Calculated properties

r2SCAN+U predicts that iron(II) oxide (#10) has a density ρ of 3.04 g/cm³. When FeO (wuestite, Fm-3m) is measured, the density is 6 g/cm³.
r2SCAN meta-GGA predicts that Cs₄Au₂O (#139) has a density ρ of 5.19 g/cm³, a decomposition energy (negative if stable) of 50 meV atom⁻¹ and a cohesive energy E_c of 2.43 eV per atom.
r2SCAN+rVV10 gives PdPt₂Cl₆ (#12) a density ρ of 5.79 g/cm³ and a cohesive energy E_c of 3.31 eV per atom.
r2SCAN meta-GGA gives HfFe₂Si₂ (#139) a density ρ of 8.21 g/cm³, a decomposition energy (negative if stable) of 40 meV atom⁻¹, a cohesive energy E_c of 5.50 eV per atom and a density of states at the Fermi level of 0.26 per eV per atom.
r2SCAN meta-GGA predicts that AcAg₃(PO₄)₃ (#226) has a density ρ of 4.98 g/cm³, a decomposition energy (negative if stable) of 61 meV atom⁻¹ and a cohesive energy E_c of 4.91 eV per atom.
r2SCAN meta-GGA gives Ta₉H₇ (#44) a density ρ of 15.13 g/cm³, a cohesive energy E_c of 5.70 eV per atom and a density of states at the Fermi level of 0.21 per eV per atom.
r2SCAN+U predicts that lithium chromium oxide (#36) has a density ρ of 4.23 g/cm³ and a decomposition energy (negative if stable) of 33 meV atom⁻¹.
r2SCAN+U gives CrCl2 (Pnnm) a density ρ of 2.90 g/cm³ and a decomposition energy (negative if stable) of -87 meV atom⁻¹. Measurements on CrCl2 (Pnnm) find a density of 2878 kg/m³ (298 K).